First-principles data

a-InGaZnO₄ (cooling rate 270 K/ps), O atom (bonded to 1 In and 2 Ga; to 1 In, 2 Ga and 1 Zn without the defect; 2.82 Å from the defect) at an O vacancy holding two H (charge 0; as two H on metals; the missing O was bonded to 1 In, 1 Ga and 2 Zn; nearest metals Ga at 1.9 Å, Zn at 2.1 Å, Zn at 3.1 Å, In at 3.3 Å and In at 3.4 Å) by DFT-r2SCAN (remark: such values missed their lab check; a learned potential made the glass; includes a lasting rearrangement of the glass) => quadrupole coupling C_Q of ¹⁷O 4.27 MHz, field-gradient asymmetry η 0.71
a-SiO₂ slab with 4.1 surface OH per nm², reaction C2F3O2* + H* → CF3COOH at a full inhibitor layer of CF3COOH (bound by CF3COOH + OH* → C2O2F3* + H2O; 3.4 per nm²), 1.45 nm² cell by transition-state theory on HSE06-D3(BJ)//r2SCAN+rVV10 (remark: r2SCAN+rVV10 missed its lab check on layers' densities and losses; a lower path may exist; one patch of a glass that a learned potential made; the adsorbed product is no minimum; the loss may only thin the layer; the products lie above the transition state; the slab has a lower form) => log10 of the net rate per site in s⁻¹, ignoring competing reactions (150 °C) 2.6, log10 of the net rate per site in s⁻¹, ignoring competing reactions (250 °C) 5.5, log10 of the net rate per site in s⁻¹, ignoring competing reactions (350 °C) 7.2, log10 of the net rate per site in s⁻¹, ignoring competing reactions (450 °C) 8.1